zincblende GeSi, Sr_Ge by DD-RSH-CAM (remark: a further charge may be stable; a charge may not be stable) => lower limit of the stable charge states -2 e
Si-Si bond cleavage in Si(OH)3-SiH3 (a cluster model of silicon) by OH⁻ in aqueous solution, no further explicit waters, etchant at 1 mol/L, associative path by LC-ωPBE-D3(BJ)/SMD//B3LYP-D4 (remark: this method missed its lab check; in ωB97M-V/SMD it lies below a neighboring minimum, so is no barrier from that side; with so few waters the separated reactants lie too high, so the etchant seems too reactive) => ΔG_TS2 (Si-Si breaking, T = 25 °C, relative to the free reactants) -27.2 kJ/mol
the Σ13 (320)[001] symmetric tilt grain boundary in diamond-cubic Ge by DFT-r2SCAN (remark: not checked against measurements) => W_sep (work of separation) 1.81 J/m²
BC surface species on an WSi2(112) slab (tetragonal, Si-terminated) by rev-vdW-DF2 (remark: this method missed its lab check) => E_f [BH3(g)/CH4(g)/H2(g) reference] 0.82 eV
gas-phase reaction AlMe2(OMe) → AlHMe2 + HCHO by PBE0-D3(BJ) (remark: not checked against measurements; the saddle lies below the separated products) => one-step enthalpic barrier at 298 K 190.0 kJ/mol, single-step entropy of the transition state relative to the reactants at 298 K and 1 bar -13 J/(mol K)
intermediate in the aqueous cleavage of the Si-C bond of SiF3-CH3 (a cluster model of a low-k organosilicate) by water, 3 further explicit waters, in pure water, associative path; at this point: adduct by B3LYP-D4/C-PCM => Si(central)–C(leaving) bond length 1.852 Å, interatomic distance between Si and O in the new bond 1.939 Å, angle between the newly bound group and the leaving group at the reaction center 92 degrees
short-circuited capacitor of tetragonal P4mm PbTiO3(001) with TiN(001) electrodes, 17 cation planes thick, ending in TiO2, rock-salt TiN strained to fit the film, abrupt single-domain model, planes counted from the interface that the polarization points away from by r2SCAN+rVV10 (remark: not checked against measurements; the electrode is strained by up to 8.1%) => out-of-plane component of the cation–anion relative polar displacement for cation layer 7 0.31 Å, out-of-plane component of the cation–anion relative polar displacement for cation layer 8 0.41 Å, out-of-plane component of the cation–anion relative polar displacement for cation layer 9 0.30 Å, out-of-plane component of the cation–anion relative polar displacement for cation layer 10 0.38 Å, out-of-plane component of the cation–anion relative polar displacement for cation layer 11 0.28 Å, out-of-plane component of the cation–anion relative polar displacement for cation layer 12 0.34 Å
Pca2₁ Hf0.5Zr0.5O2 with Y on 3.12% and Ta on 3.12% of the cation sites, stress-free, one quasi-random Hf15Zr15YTaO64 cell, lowest unconstrained path found for polarization reversal in 32 formula units by r2SCAN+rVV10 => transition-state cell volume normalised by the number of cation sites 33.55 Å3, calculated band-gap energy (at the transition state) 4.42 eV
uncovered (111) face of copper, surface Cu atom (bonded to 9 Cu, and to C of the adsorbate; 0.1 Å above the adsorbate-free surface's top heavy atom; one of 3 alike) beside intact adsorbed CF, coverage 1.14 per nm² by RPBE ΔSCF on r2SCAN+rVV10 geometries (remark: its lab check passed, but had no case like this) => Cu 2p3/2 BE (vs. E_F, one-point calibration to experiment) 933.00 eV, Cu 2p3/2 relative binding energy (substrate line set to zero) 0.19 eV
fivefold-coordinated site on GaF3(01-12), reaction Ga* + 3 F* + 2 Hacac(g) → Ga vacancy + GaF(acac)2(g) + 2 HF(g) at a top Ga atom (originally bonded to 5 F), 2.01 nm² cell by RPBE//r2SCAN+rVV10 (remark: r2SCAN+rVV10 missed its lab check on which materials etch) => overall reaction energy, normalised to the number of atoms removed 1.84 eV
amorphous SiO2 with 4.1 OH per nm², reaction O-H* + (O)2SiHCl* → (O)3SiH* + HCl (later ligand exchange; following O-H* + SiHCl3 → O-SiHCl2* + HCl and then O-H* + O-SiHCl2* → (O)2SiHCl* + HCl; the grafted Si is bonded to two O of the surface), 1.45 nm² cell by r2SCAN+rVV10 (remark: one patch of a glass that a learned potential made) => ZPE correction to the barrier -0.14 eV
MoS2 (2H, freestanding monolayer, 4% biaxial tension) with Ta in place of one Mo atom by dielectric-dependent range-separated hybrid r2SCAN (remark: a charge is only barely stable) => q_max (stable charge states) 1 e, lower limit of the stable charge-state range -1 e
gallium monoarsenide, N_i, charge -1, no free-carrier scattering, 1e20 defects/cm³ by PBEsol (partly with r2SCAN force constants) + T-matrix and Boltzmann transport (remark: the same calculation in r2SCAN missed its lab check on dopants that give free carriers; the defect's scattering is probably a little low; from a small supercell, whose images affect the defect strongly; rough, as it relaxed to another structure than r2SCAN's; that move may be an artifact of one k-point; rough, as its distortion may be an artifact of one k-point) => drop in κ_lat at T = 300 K 52 %, increase in thermal resistivity at 300 K 30 m K/kW
(0001) face of ruthenium with 25% of its hcp hollows filled by oxygen in a 2×2 superstructure, Si atom (bonded to N and 3 C; one of 2 alike) of intact adsorbed SiMe3(NHSiMe3), coverage 0.99 per nm² by r2SCAN ΔSCF on r2SCAN+rVV10 geometries (remark: not checked against measurements; the hole is probably overscreened in this small cell) => core-level Si 2p3/2 binding-energy shift (relative to Si bonded to N and 3 C in gaseous SiMe3(NHSiMe3), after adding the adsorbate-free surface's work function) -0.19 eV, final-state (screening) part of the Si 2p3/2 shift (relative to Si bonded to N and 3 C in gaseous SiMe3(NHSiMe3), after adding the adsorbate-free surface's work function) -1.47 eV
peroxide-type STH defect (q = +2) in a-InGaZnO (In/Ga/Zn = 1/3/6), on atoms within a few Å of an O site at the top of the valence band, originally bonded to Zn at 1.93 Å, Zn at 2.02 Å, Zn at 2.03 Å, Zn at 2.13 Å by HSE06 (relaxed in HSE06) (remark: a learned potential made the glass; not checked against measurements, and a related check on crystals missed; one site in one model; includes a lasting rearrangement of the glass; a lower form of another sort isn't counted) => effective U of the defect -0.90 eV
an isolated pair of neutral Si and Cr atoms, lowest electronic state found, relative to the separate atoms by scalar-relativistic LDA (remark: not checked against measurements) => pair interaction energy at an interatomic distance of 0.45 Å 950.2 eV, pair interaction energy at an interatomic distance of 0.5 Å 703.5 eV, pair interaction energy at an interatomic distance of 0.6 Å 413.7 eV, pair interaction energy at an interatomic distance of 0.7 Å 261.8 eV, pair interaction energy at an interatomic distance of 0.8 Å 165.4 eV, pair interaction energy at an interatomic distance of 0.9 Å 100.3 eV
zinc monoxide, P_O by DFT-r2SCAN (remark: this charge state isn't settled) => nearest-neighbor P-O distance (charge state +5) 1.59 Å, Δr(P) from the lattice site, q = +5 1.64 Å, nearest-neighbor P-O distance (charge state +4) 1.57 Å, Δr(P) from the lattice site, q = +4 2.01 Å, nearest-neighbor P-Zn distance (charge state 0) 2.21 Å, Δr(P) from the lattice site, q = 0 0.05 Å
beta-trisilicon tetranitride [P63/m, No. 176], B_Si–C_Si center, charge +1, Cs symmetry, local vibrational mode: the 3rd highest of 4 found about its light atoms, in a phonon gap by DFT-r2SCAN (remark: its lab check passed, but had no case like this; further local modes may be missing) => isotopic shift Δν in the harmonic approximation (¹⁰B relative to ¹¹B at the B atom of the defect) 5.9 cm^-1
Si-doped polar orthorhombic ZrO2 (Pca2₁) with Si on 3.12% of cation sites, stress-free, one quasi-random Zr31SiO64 cell, uniform polarization reversal with oxygen crossing the cation planes, through Pbcm by DFT-r2SCAN (remark: not checked against measurements) => energy barrier for polarization reversal 154.4 meV per formula unit, energy difference between the reversed and initial states at fixed dopant positions 0.1 meV per formula unit, spontaneous polarization P_s (half the switched charge along c) 74.4 μC/cm²
amorphous In-Ga oxide (In:Ga = 3:1), In atom (bonded to 6 O; 2.88 Å from the defect) at interstitial H (charge +1; as a hydroxyl; nearest metals In at 2.4 Å, Ga at 2.7 Å, In at 2.7 Å, In at 2.8 Å and In at 2.9 Å) by HSE06 on r2SCAN geometries (remark: such values missed their lab check, which had only other elements; a learned potential made the glass) => QCC C_Q for In-115 -371 MHz
gas-phase reaction TaF5 + H2S → TaF4(SH) + HF by r2SCAN-D4//PBE0-D3(BJ) (remark: not checked against measurements) => ΔH_rxn at 298 K 68.8 kJ/mol
surface reaction CH3OH(ads) + Cl(ads) → CH3O(ads) + HCl(ads) on Rh(211) by harmonic transition-state theory on optB88-vdW//rev-vdW-DF2 (remark: the same calculation in rev-vdW-DF2 missed its lab check on barriers; freeing the products takes more than this barrier; only an estimate, as no saddle converged; a reactant or product has no intact minimum) => log10(k_f/s⁻¹) at 200 °C, per site at unit coverages 0.6, log10(k_f/s⁻¹) at 300 °C, per site at unit coverages 2.9, log10(k_f/s⁻¹) at 400 °C, per site at unit coverages 4.4
R3m phase of InGaZnO4 with titanium impurities occupying 6.25% of the indium lattice sites (7.7×10²⁰ per cm³), crystal with Ga and Zn in separate layers, periodic array of neutral dopants, at the undoped r2SCAN lattice, no spin-orbit coupling by DFT-r2SCAN (remark: not checked against measurements) => penetration of the Fermi level into the conduction band of the impurity-free host with as many electrons in a uniform positive background 1.003 eV
free-standing 2H-MoTe2 monolayer with Bi at the Te site by DFT-HSE06 (remark: a lower bound, as the guest's own compounds aren't counted; not checked against measurements) => formation enthalpy of the neutral defect in the Mo-rich limit, with the Bi chemical potential set by solid Bi 1.09 eV, formation enthalpy of the neutral defect in the Te-rich limit, with the Bi chemical potential set by solid Bi 1.59 eV